DFT results

r2SCAN+U+rVV10 run on triclinic In2MnZnBr6 (P1, triclinic) finished: electric field gradient (EFG) Vzz at zinc nuclei = -2.99 ×10²¹ V/m², Zn-site field-gradient asymmetry parameter = 0.97, magnitude of e²qQ/h at the Zn site = 8.83 MHz, highest ν_NQR(Zn) = 2.35 MHz, electric field gradient (EFG) Vzz at manganese nuclei = 2.78 ×10²¹ V/m², Mn-site field-gradient asymmetry parameter = 0.96
r²SCAN run on orthorhombic ZnRb2Ge2O6 (C2221, orthorhombic) finished: electric field gradient (EFG) Vzz at rubidium nuclei = 4.93 ×10²¹ V/m², Rb-site field-gradient asymmetry parameter = 0.56, magnitude of e²qQ/h at the Rb site = 15.9 MHz, highest ν_NQR(Rb) = 8.35 MHz, electric field gradient (EFG) Vzz at zinc nuclei = 2.63 ×10²¹ V/m², Zn-site field-gradient asymmetry parameter = 0.38
r²SCAN run on MgRh2Sb (I4/mmm) finished: electric field gradient (EFG) Vzz at magnesium nuclei = -0.77 ×10²¹ V/m², Mg-site field-gradient asymmetry parameter = 0.00, magnitude of e²qQ/h at the Mg site = 3.72 MHz, highest ν_NQR(Mg) = 1.12 MHz, electric field gradient (EFG) Vzz at rhodium nuclei = 2.64 ×10²¹ V/m², Rh-site field-gradient asymmetry parameter = 0.00
r²SCAN run on tetragonal AlInAu2Ca (P4/nmm, tetragonal) finished: electric field gradient (EFG) Vzz at calcium nuclei = 1.03 ×10²¹ V/m², Ca-site field-gradient asymmetry parameter = 0.00, magnitude of e²qQ/h at the Ca site = 1.01 MHz, highest ν_NQR(Ca) = 0.217 MHz, electric field gradient (EFG) Vzz at indium nuclei = -4.10 ×10²¹ V/m², In-site field-gradient asymmetry parameter = 0.00
r2SCAN+rVV10 run on CaSnP (P4/nmm) finished: electric field gradient (EFG) Vzz at calcium nuclei = 3.66 ×10²¹ V/m², Ca-site field-gradient asymmetry parameter = 0.00, magnitude of e²qQ/h at the Ca site = 3.62 MHz, highest ν_NQR(Ca) = 0.775 MHz, electric field gradient (EFG) Vzz at tin nuclei = -14.5 ×10²¹ V/m², Sn-site field-gradient asymmetry parameter = 0.00
r²SCAN run on monoclinic Sn2NiTi5 (Pm, monoclinic) finished: electric field gradient (EFG) Vzz at nickel nuclei = -1.23 ×10²¹ V/m², Ni-site field-gradient asymmetry parameter = 1, magnitude of e²qQ/h at the Ni site = 4.83 MHz, highest ν_NQR(Ni) = 2.79 MHz
r²SCAN run on spinel MgY2S4 finished: electric field gradient (EFG) Vzz at yttrium nuclei = 0.47 ×10²¹ V/m², Y-site field-gradient asymmetry parameter = 0.00, electric field gradient (EFG) Vzz at magnesium nuclei = 0.00 ×10²¹ V/m², electric field gradient (EFG) Vzz at sulfur nuclei = 3.15 ×10²¹ V/m², S-site field-gradient asymmetry parameter = 0.00, magnitude of e²qQ/h at the S site = 5.29 MHz
r2SCAN+U run on triclinic Co2Mn3TiP6O24 (P1, triclinic) finished: electric field gradient (EFG) Vzz at titanium nuclei = -0.83 ×10²¹ V/m², Ti-site field-gradient asymmetry parameter = 0.08, magnitude of e²qQ/h at the Ti site = 4.93 MHz, highest ν_NQR(Ti) = 1.06 MHz
r2SCAN+rVV10 run on C16H8Br2F4N2 (P-1) finished: electric field gradient (EFG) Vzz at nitrogen nuclei = -9.51 ×10²¹ V/m², N-site field-gradient asymmetry parameter = 0.27, magnitude of e²qQ/h at the N site = 4.70 MHz, highest ν_NQR(N) = 3.84 MHz, electric field gradient (EFG) Vzz at bromine nuclei = 85.2 ×10²¹ V/m², Br-site field-gradient asymmetry parameter = 0.11
r2SCAN+U run on CoFeV4O12 (P1) finished: electric field gradient (EFG) Vzz at cobalt nuclei = 8.72 ×10²¹ V/m², Co-site field-gradient asymmetry parameter = 0.16, magnitude of e²qQ/h at the Co site = 88.5 MHz, highest ν_NQR(Co) = 18.9 MHz, electric field gradient (EFG) Vzz at iron nuclei = 18.9 ×10²¹ V/m², Fe-site field-gradient asymmetry parameter = 0.29
r2SCAN+rVV10 run on rhombohedral ScY3Sr3Te8 (R-3m, rhombohedral) finished: electric field gradient (EFG) Vzz at strontium nuclei = -1.12 ×10²¹ V/m², Sr-site field-gradient asymmetry parameter = 0.38, magnitude of e²qQ/h at the Sr site = 8.23 MHz, highest ν_NQR(Sr) = 1.36 MHz, electric field gradient (EFG) Vzz at yttrium nuclei = 1.05 ×10²¹ V/m², Y-site field-gradient asymmetry parameter = 0.23
r²SCAN run on monoclinic Cu5Ge (C2/m, monoclinic) finished: electric field gradient (EFG) Vzz at germanium nuclei = -1.50 ×10²¹ V/m², Ge-site field-gradient asymmetry parameter = 0.50, magnitude of e²qQ/h at the Ge site = 7.13 MHz, highest ν_NQR(Ge) = 1.16 MHz
r2SCAN+rVV10 run on K3Y2NpTe6 (C2/m) finished: electric field gradient (EFG) Vzz at yttrium nuclei = -0.088 ×10²¹ V/m², Y-site field-gradient asymmetry parameter = 0.55
r²SCAN run on Tl2GeF6 (P-3m1) finished: electric field gradient (EFG) Vzz at thallium nuclei = 3.19 ×10²¹ V/m², Tl-site field-gradient asymmetry parameter = 0.00, electric field gradient (EFG) Vzz at germanium nuclei = 0.84 ×10²¹ V/m², Ge-site field-gradient asymmetry parameter = 0.00, magnitude of e²qQ/h at the Ge site = 3.98 MHz, highest ν_NQR(Ge) = 0.663 MHz
r²SCAN run on Ca4Pu3ZrN8 (R-3m) finished: electric field gradient (EFG) Vzz at zirconium nuclei = 2.89 ×10²¹ V/m², Zr-site field-gradient asymmetry parameter = 0.00, magnitude of e²qQ/h at the Zr site = 12.3 MHz, highest ν_NQR(Zr) = 3.69 MHz
r2SCAN+rVV10 run on Rb2MgPa2Te6 (C2/m) finished: electric field gradient (EFG) Vzz at rubidium nuclei = -3.31 ×10²¹ V/m², Rb-site field-gradient asymmetry parameter = 0.06, magnitude of e²qQ/h at the Rb site = 10.7 MHz, highest ν_NQR(Rb) = 5.35 MHz, electric field gradient (EFG) Vzz at magnesium nuclei = -0.102 ×10²¹ V/m², Mg-site field-gradient asymmetry parameter = 0.56
r²SCAN run on tetragonal Pt4MgBa2Sb3 (P-4m2, tetragonal) finished: electric field gradient (EFG) Vzz at barium nuclei = -1.90 ×10²¹ V/m², Ba-site field-gradient asymmetry parameter = 0.28, magnitude of e²qQ/h at the Ba site = 10.8 MHz, highest ν_NQR(Ba) = 5.48 MHz, electric field gradient (EFG) Vzz at magnesium nuclei = 1.28 ×10²¹ V/m², Mg-site field-gradient asymmetry parameter = 0.00
r²SCAN run on orthorhombic Au5La6Ge (Immm, orthorhombic) finished: electric field gradient (EFG) Vzz at germanium nuclei = -1.13 ×10²¹ V/m², Ge-site field-gradient asymmetry parameter = 0.45, magnitude of e²qQ/h at the Ge site = 5.35 MHz, highest ν_NQR(Ge) = 0.878 MHz
r²SCAN run on orthorhombic Hg2Zn2O2(SO4)2·H2O (Pbcm, orthorhombic) finished: electric field gradient (EFG) Vzz at zinc nuclei = -1.15 ×10²¹ V/m², Zn-site field-gradient asymmetry parameter = 0.63, magnitude of e²qQ/h at the Zn site = 3.39 MHz, highest ν_NQR(Zn) = 0.954 MHz, electric field gradient (EFG) Vzz at hydrogen nuclei = 2.94 ×10²¹ V/m², H-site field-gradient asymmetry parameter = 0.10
r²SCAN run on monoclinic FrLiSO3·2H2O (Cm, monoclinic) finished: electric field gradient (EFG) Vzz at francium nuclei = 20.4 ×10²¹ V/m², Fr-site field-gradient asymmetry parameter = 0.12, electric field gradient (EFG) Vzz at lithium nuclei = 0.075 ×10²¹ V/m², Li-site field-gradient asymmetry parameter = 0.35, magnitude of e²qQ/h at the Li site = 0.073 MHz, highest ν_NQR(Li) = 0.037 MHz
r²SCAN run on cubic Ru4ThAs12 (Im-3, cubic) finished: electric field gradient (EFG) Vzz at thorium nuclei = 0.00 ×10²¹ V/m², electric field gradient (EFG) Vzz at ruthenium nuclei = 4.35 ×10²¹ V/m², Ru-site field-gradient asymmetry parameter = 0.00, magnitude of e²qQ/h at the Ru site = 48.4 MHz, highest ν_NQR(Ru) = 14.5 MHz, electric field gradient (EFG) Vzz at arsenic nuclei = -15.6 ×10²¹ V/m²
r²SCAN run on tetragonal Ga2ZnRh4Sc (P4/mmm, tetragonal) finished: electric field gradient (EFG) Vzz at scandium nuclei = -0.06 ×10²¹ V/m², Sc-site field-gradient asymmetry parameter = 0.00, magnitude of e²qQ/h at the Sc site = 0.310 MHz, highest ν_NQR(Sc) = 0.066 MHz, electric field gradient (EFG) Vzz at rhodium nuclei = -2.46 ×10²¹ V/m², Rh-site field-gradient asymmetry parameter = 0.29
r²SCAN run on La6FeIn2 (I4/mmm) finished: electric field gradient (EFG) Vzz at iron nuclei = -11.3 ×10²¹ V/m², Fe-site field-gradient asymmetry parameter = 0.00, electric field gradient (EFG) Vzz at indium nuclei = -0.63 ×10²¹ V/m², In-site field-gradient asymmetry parameter = 0.00, magnitude of e²qQ/h at the In site = 11.8 MHz, highest ν_NQR(In) = 1.97 MHz
r2SCAN+rVV10 run on Bi2MgTe4 (R-3m) finished: electric field gradient (EFG) Vzz at bismuth nuclei = 1.81 ×10²¹ V/m², Bi-site field-gradient asymmetry parameter = 0.00, magnitude of e²qQ/h at the Bi site = 18.5 MHz, highest ν_NQR(Bi) = 3.09 MHz, electric field gradient (EFG) Vzz at magnesium nuclei = 0.101 ×10²¹ V/m², Mg-site field-gradient asymmetry parameter = 0.00
r²SCAN run on orthorhombic MnWAs2 (Pmn21, orthorhombic) finished: electric field gradient (EFG) Vzz at tungsten nuclei = 12.8 ×10²¹ V/m², W-site field-gradient asymmetry parameter = 0.56, electric field gradient (EFG) Vzz at manganese nuclei = 1.41 ×10²¹ V/m², Mn-site field-gradient asymmetry parameter = 0.16, magnitude of e²qQ/h at the Mn site = 11.3 MHz, highest ν_NQR(Mn) = 3.36 MHz
r2SCAN+rVV10 run on orthorhombic CdTlBrCl2 (Cmcm, orthorhombic) finished: electric field gradient (EFG) Vzz at thallium nuclei = -3.77 ×10²¹ V/m², Tl-site field-gradient asymmetry parameter = 0.79, electric field gradient (EFG) Vzz at cadmium nuclei = -17.8 ×10²¹ V/m², Cd-site field-gradient asymmetry parameter = 0.01, electric field gradient (EFG) Vzz at bromine nuclei = -21.7 ×10²¹ V/m², Br-site field-gradient asymmetry parameter = 0.03
r²SCAN run on orthorhombic Mn3Sc2 (Cmce, orthorhombic) finished: electric field gradient (EFG) Vzz at scandium nuclei = -1.30 ×10²¹ V/m², Sc-site field-gradient asymmetry parameter = 0.25, magnitude of e²qQ/h at the Sc site = 6.94 MHz, highest ν_NQR(Sc) = 1.48 MHz
r²SCAN run on tetragonal PtWTi2 (P4/mmm, tetragonal) finished: electric field gradient (EFG) Vzz at titanium nuclei = 1.11 ×10²¹ V/m², Ti-site field-gradient asymmetry parameter = 0.00, magnitude of e²qQ/h at the Ti site = 6.65 MHz, highest ν_NQR(Ti) = 1.43 MHz, electric field gradient (EFG) Vzz at tungsten nuclei = 21.5 ×10²¹ V/m², W-site field-gradient asymmetry parameter = 0.00
r²SCAN run on Mg2Fe3Sb (R-3m) finished: electric field gradient (EFG) Vzz at magnesium nuclei = -0.91 ×10²¹ V/m², Mg-site field-gradient asymmetry parameter = 0.00, magnitude of e²qQ/h at the Mg site = 4.38 MHz, highest ν_NQR(Mg) = 1.31 MHz, electric field gradient (EFG) Vzz at iron nuclei = -7.13 ×10²¹ V/m², Fe-site field-gradient asymmetry parameter = 0.28
r²SCAN run on monoclinic Al8CuRh2 (C2/m, monoclinic) finished: electric field gradient (EFG) Vzz at rhodium nuclei = 1.79 ×10²¹ V/m², Rh-site field-gradient asymmetry parameter = 0.38, electric field gradient (EFG) Vzz at copper nuclei = 1.23 ×10²¹ V/m², Cu-site field-gradient asymmetry parameter = 0.78, magnitude of e²qQ/h at the Cu site = 6.56 MHz, highest ν_NQR(Cu) = 3.60 MHz
r²SCAN run on monoclinic Pb2NbO8Se2Br (P21, monoclinic) finished: electric field gradient (EFG) Vzz at niobium nuclei = -5.72 ×10²¹ V/m², Nb-site field-gradient asymmetry parameter = 0.61, magnitude of e²qQ/h at the Nb site = 44.3 MHz, highest ν_NQR(Nb) = 7.15 MHz, electric field gradient (EFG) Vzz at bromine nuclei = 4.12 ×10²¹ V/m², Br-site field-gradient asymmetry parameter = 0.76
r²SCAN run on orthorhombic ZnPd2Zr (Pmmn, orthorhombic) finished: electric field gradient (EFG) Vzz at zirconium nuclei = 2.16 ×10²¹ V/m², Zr-site field-gradient asymmetry parameter = 0.76, magnitude of e²qQ/h at the Zr site = 9.19 MHz, highest ν_NQR(Zr) = 2.53 MHz, electric field gradient (EFG) Vzz at palladium nuclei = -2.87 ×10²¹ V/m², Pd-site field-gradient asymmetry parameter = 0.98